{"compound": "Ge3C", "space_group": "#12", "method": "LDA", "formation energy [eV/atom]": 0.43}
{"compound": "SnGe2C", "space_group": "#160", "system": "-1% biaxial strain in the (0001) plane", "method": "v2-sregTM", "density of states within about 0.2 eV of the Fermi level [states/eV per atom]": 0.064}
{"compound": "SnGe", "space_group": "#53", "method": "r2SCAN", "lowest optical phonon at the zone centre (negative if imaginary) [cm⁻¹]": 38.42}
{"compound": "Ta5Ru", "space_group": "Cmmm", "system": "+3% uniaxial strain along [100]", "method": "HISS", "density of states within about 0.2 eV of the Fermi level [states/eV per atom]": 0.628, "energy relative to the unstrained cell [meV/atom]": 9.453, "uniaxial stress, positive in tension [GPa]": 6.321}
{"compound": "Cu3TaS2Te2", "space_group": "#35", "system": "at 4 GPa", "method": "PBEsol", "lowest optical phonon at the zone centre (negative if imaginary) [cm⁻¹]": 64.04, "mean electronic relative permittivity": 9.510, "long-wavelength refractive index (mean over directions)": 3.084}
{"compound": "KNaAg2C4N4", "space_group": "#10", "method": "GAM", "highest zone-centre vibration of the computed cell [cm⁻¹]": 2193, "energy of mixing from NaAgC2N2 and KAgC2N2 in the R-3m structure [meV/atom]": 3.636}
{"compound": "HgIn2PbCl4", "space_group": "#12", "method": "PBEsol", "bulk modulus [GPa]": 21}
{"compound": "BaCuAs", "space_group": "#187", "system": "on the lattice of BaPdAs", "method": "PET-OMat-S (machine-learned potential)", "lowest optical phonon at the zone centre (negative if imaginary) [cm⁻¹]": 84.06}
{"compound": "Sr2ScLaIr", "space_group": "#123", "method": "BLYP", "remark": "without LO-TO splitting", "highest zone-center phonon [cm-1]": 168}
{"compound": "Co2SbAsS2", "space_group": "#4", "method": "r2SCAN+rVV10", "formation energy [eV/atom]": -0.47}
{"compound": "Cs2AgAuTe2", "space_group": "#187", "system": "+0.5% uniaxial strain along [0001]", "method": "PBEsol", "volume [Å³/atom]": 35.9}
{"compound": "HfSiO4", "space_group": "P63mc", "system": "on the lattice of TiSiO4", "method": "evGW0@r2SCAN", "calculated smallest direct gap [eV]": 7.593}
{"compound": "BaNbSbO6", "space_group": "#8", "method": "HSE06", "formation energy [eV/atom]": -2.39}
{"compound": "Ba2SnMnO6", "space_group": "#225", "method": "r2SCAN+rVV10", "remark": "not the ground state", "formation energy [eV/atom]": -2.57}
{"compound": "B2 NiMn", "system": "+1.5% uniaxial strain along [001]", "method": "LDA", "calculated band gap [eV]": 0.00, "measured": "unstrained NiMn (L1_0, P4/mmm): band gap = 0 eV (a metal, no gap)"}
{"compound": "Ta2VNi", "space_group": "P4/mmm", "method": "MACE-MPA-0 (machine-learned potential)", "formation energy [eV/atom]": -0.11}
{"compound": "Ge2SnTe4", "space_group": "C2/m", "method": "rev-vdW-DF2", "density of states within about 0.4 eV of the Fermi level [states/eV per atom]": 0.430}
{"compound": "Y2Ru3Cu", "space_group": "#166", "method": "r2SCAN", "density of states within about 0.2 eV of the Fermi level [states/eV per atom]": 0.977, "Drude plasma energy (mean over directions) [eV]": 3.891, "Drude plasma energy (in the basal plane) [eV]": 4.131, "Drude plasma energy (along c) [eV]": 3.361, "resistivity times mean free path, ρλ (mean over directions) [10⁻¹⁶ Ω m²]": 12.13, "resistivity times mean free path, ρλ (in the basal plane) [10⁻¹⁶ Ω m²]": 10.15}
{"compound": "LuScTi4Co6", "space_group": "#139", "system": "at 7.5 GPa", "method": "r2SCAN", "lattice constant a [Å]": 4.231, "lattice constant c [Å]": 18.32, "density [g/cm³]": 7.743, "mean distance to the nearest neighbour [Å]": 2.554, "shortest distance from Co to its first shell of neighbours [Å]": 2.494, "longest distance from Co to its first shell of neighbours [Å]": 2.992}
{"compound": "MoNi2Ru", "space_group": "P4/mmm", "method": "MACE-MPA-0 (machine-learned potential)", "volume [Å³/atom]": 12.9}
{"compound": "WVTe4", "space_group": "#160", "system": "on the lattice of WMoTe4", "method": "HSE06", "largest spin moment on one atom [μB]": 1.463}
{"compound": "CsSrBiBr6", "space_group": "#149", "system": "-1.6% biaxial strain in the (11-20) plane", "method": "r2SCAN", "lattice constant a [Å]": 7.665, "lattice constant c [Å]": 7.757, "density [g/cm³]": 3.762, "mean distance to the nearest neighbour [Å]": 2.980, "shortest distance from Sr to its first shell of neighbours [Å]": 3.045, "longest distance from Sr to its first shell of neighbours [Å]": 3.052}
{"compound": "CuAl", "space_group": "#67", "method": "r2SCAN+SOC", "remark": "doubtful", "density of states within about 0.2 eV of the Fermi level [states/eV per atom]": 0.234}
{"compound": "NiGeN2", "space_group": "P63/mmc", "method": "PBEsol", "bulk modulus [GPa]": 194}
{"compound": "NaYOsH6", "space_group": "#216", "system": "at 8 GPa", "method": "MACE-MPA-0 (machine-learned potential)", "volume [Å³/atom]": 8.9}
{"compound": "Zn3InO4", "space_group": "#121", "method": "LDA", "formation energy [eV/atom]": -1.51}
{"compound": "HgZn5S4Te2", "space_group": "#146", "method": "LDA", "lowest optical phonon at the zone centre (negative if imaginary) [cm⁻¹]": 37.56}
{"compound": "LuAgO", "space_group": "#129", "method": "HISS", "calculated band gap [eV]": 0.00}
{"compound": "BaCaF2", "space_group": "#166", "method": "PBEsol", "elastic constant C44 [GPa]": 19.60, "Poisson's ratio (Hill average)": 0.310, "longitudinal speed of sound in a polycrystal [km/s]": 4.301, "transverse speed of sound in a polycrystal [km/s]": 2.256, "elastic Debye temperature [K]": 255.1}
{"compound": "ScGa5N6", "space_group": "#156", "method": "PBEsol", "elastic Debye temperature [K]": 549.1}
{"compound": "Y2ZnIn", "space_group": "Amm2", "method": "HSE06", "calculated band gap [eV]": 0.00}
{"compound": "LaTaN2O", "space_group": "Pmc21", "method": "MACE-MPA-0 (machine-learned potential)", "shear modulus (Hill average) [GPa]": 96.46, "Young's modulus (Hill average) [GPa]": 243.5, "Poisson's ratio (Hill average)": 0.262, "longitudinal speed of sound in a polycrystal [km/s]": 5.797, "transverse speed of sound in a polycrystal [km/s]": 3.291, "elastic Debye temperature [K]": 456.7}